When the La_Zr–F_O complex in zircon-type ZrSiO₄ (charge +1, spin 1/2, about C1 symmetry, nucleus: La with 7 O at 2.25 to 2.46 Å and 1 F at 2.41 Å, part of the defect, 4.87 Å from the atom with the most spin) is calculated with HSE06 hybrid DFT (remark: the defect's images may have set the spin's place; the isotropic part lacks core polarization), the ¹³⁹La isotropic hyperfine coupling constant is 10.7 MHz and the b(¹³⁹La) (A∥ = a_iso + 2b) is 6.95 MHz. We ran B3LYP-D4/C-PCM on the second intermediate in the aqueous cleavage of the Si-O bond of SiF3-OH by water (helped by H3PO4) (3 further explicit waters, etchant at 1 mol/L, associative path; at this point: adduct) and found that its length of the Si–O bond to the leaving group is 1.677 Å.